Calculated properties

Q: What does r²SCAN+D3(BJ) give for YB2C(1 0 0) in Pbam (10.0-Å-thick slab)?
A: The mean density of states in a window of roughly ±0.2 eV centred on EF is 0.195 states/eV per atom.

Task: estimate the WC result for Nb6WPt(1 0 0) in I4/mmm (11.4-Å-thick slab).
Answer: mean density of states in a window of roughly ±0.2 eV centred on EF 1.010 states/eV per atom

Q: What does r²SCAN+SOC give for TiW4(1 1 0) in I4/m (10.0-Å-thick slab)?
A: The mean density of states in a window of roughly ±0.2 eV centred on EF is 0.837 states/eV per atom.

Task: estimate the DFT (LDA) result for FeCoSb4(1 1 0) in P2/m (8.4-Å-thick slab) (remark: doubtful).
Answer: mean density of states in a window of roughly ±0.2 eV centred on EF 0.851 states/eV per atom, spin polarisation near the Fermi level -1.23 % and largest local magnetic moment (spin contribution) 1.069 μB

Q: What does optB88-vdW give for Zr2CoSi(0 1 0) in Pmc2_1 (5.3-Å-thick slab)?
A: The mean density of states in a window of roughly ±0.2 eV centred on EF is 0.954 states/eV per atom.

Task: estimate the PBEsol+SOC result for the (100) surface of Fe3RhPd2 in Cmmm (3.8 Å film).
Answer: mean density of states in a window of roughly ±0.2 eV centred on EF 1.167 states/eV per atom, largest local magnetic moment (spin contribution) 3.100 μB and largest orbital moment magnitude on any atom 0.075 μB

Task: estimate the DFT-PBEsol result for a thin film exposing the (010) face of WPt2 (thickness ~8 Å, Pd replacing the outermost Pt atoms).
Answer: mean density of states in a window of roughly ±0.2 eV centred on EF 0.972 states/eV per atom

Q: What does HSEsol give for Fe5Co3PtNi(1 1 0) in P4mm (5.8-Å-thick slab)?
A: The mean density of states in a window of roughly ±0.2 eV centred on EF is 0.234 states/eV per atom, the spin polarisation near the Fermi level is 23.90 % and the largest local magnetic moment (spin contribution) is 3.497 μB.